hydroxylated (101) face of α-cristobalite SiO$_2$ with 4.9 OH nm⁻² present as single silanols, band of the O-H stretch of weakly hydrogen-bonded OH bonded to Si and Sn (one mode per cell) at the reacting site after the step Sn-O-H* + HfCl4 → Sn-O-HfCl3* + HCl (earlier: SnCl4 binds at O-H and loses Cl as HCl, then H2O replaces the grafted group's Cl with OH, releasing HCl (three times)), 1.6 nm² cell / rev-vdW-DF2 (remark: the product may have lower forms) / ⟨d⟩ of the stretching bonds 0.993 Å